1. monoclinic intermetallic TiNbMo2 (C2/m): DFT-PBE average distance d_avg from Nb to the 14 nearest atoms 2.956 angstrom